First-principles data

crystal, case, method, distance between H and its nearest Zr neighbour [Å], radial force constant of the shortest H–Zr pair [eV/Å²], H–O distance (4th nearest O atom) [Å], H–O stretching force constant for the 4th nearest O atom [eV/Å²]
monoclinic zirconium(IV) oxide, "hydrogen interstitial, charge state +1", hybrid DFT (HSE06), 2.39, 2.5, 2.44, -0.7